{"compound": "S→Ir substitution (S in place of Ir) at the Σ3 (111)[1-10] symmetric tilt GB in CsCl-structure IrAl", "system": "0.62 nm² per solute atom", "method": "DFT-r2SCAN", "remark": "not checked against measurements; the solute relaxes over 1 Å off that site", "E_seg,min (from a substitutional site in bulk IrAl, negative if bound) [eV]": -2.57}
{"compound": "P substituting for Al at the metastable form of the coincidence interface of IrAl(110) with O-terminated α-quartz SiO2(0001)", "system": "areal solute density 1/1.27 nm⁻², commensurate 10:6 surface cells, θ = 0°, ε(SiO2) = 1.4%, -0.6%", "method": "DFT-r2SCAN", "remark": "not checked against measurements; an idealized interface, with no sites tried inside the SiO2; the partner has distorted; the clean interface may be only metastable; the host has moments that may be an artifact", "E_seg,min (from a substitutional site in bulk IrAl, negative if bound) [eV]": -3.06}